Simulation summary

compound & symmetry & system & functional & remark & result & experimental value \\
\hline
LaRu2Si2 & I4/mmm & - & r²SCAN & - & calculated band gap 0.00 eV & band gap 0 eV (ThCr2Si2 type, a metal, no gap) \\
GaAs (dopant: Be, doping density: 10^20.48/cm³, growth: 900 °C at anion share 0.72) & - & - & HSE (33% exact exchange) defect energies in mass action & in holes, at the solubility limit & log10 of the doping limit per cubic centimeter 19.86 & - \\
Cu with 0.15% Nb, 90 nm grains and Σ5(310) boundaries & - & - & PBE activation and segregation energies in a Korhonen-type stress, solute and void model & - & log₁₀ of the time to failure in hours 6.42 & - \\
{Lu12}[Al8](Al6Ga6)O48 (dopant: Ce) & - & - & VASP (LDA) & - & host lattice parameter 11.805 Å; Eem 2.670 eV & - \\
Ti5Sn3H8 & P4/mmm & - & r²SCAN & - & net magnetization 0.00 μB/atom & - \\
NaYTiO4 & Pnma & - & DD-r2SCANH with spin-orbit coupling & - & calculated band gap 7.35 eV & - \\
BaSn2IF5 & Pmma & - & r2SCAN+rVV10 & - & formation energy from the elements -2.78 eV/atom & - \\
CaPtAl & Pnma & - & r²SCAN & - & formation energy from the elements -1.03 eV/atom & - \\
BaCaSb & I4/mmm & - & PBE & - & calculated band gap 0.00 eV & - \\
CaBiO2Cl & P21/m & - & HSE06 & - & calculated band gap 4.60 eV & - \\
GdCoGe & Pnma & (010) surface & RPBE & - & RPBE adsorption energy of N -0.76 eV & - \\
TlCuWS4 & I-4 & - & r2SCAN+rVV10 & - & D_calc 5.78 g/cm3; formation energy ΔEcp relative to the most competing phases 18 meV atom⁻¹; cohesive energy Ec 4.44 eV/atom & - \\
AuTl & P4/nmm & - & r²SCAN & - & volume per atom 25.6 Å^3/atom & - \\
La3SbAs2(01-12) surface & P-3m1 & - & r2SCAN+rVV10 & - & work function 3.80 eV & - \\
YOs2Si2 & I4/mmm & - & r2SCAN+rVV10 & - & net magnetization 0.00 μB/atom & - \\
Al-doped SiGe (10% Ge, [Al] = 10^19.9 cm⁻³) grown at 900 °C & - & - & HSE (25% exact exchange in Si, 33% in Ge) defect energies in mass action & - & log10 of the hole concentration in cm⁻³ 19.90; solute supersaturation Δμ 0.285 eV & - \\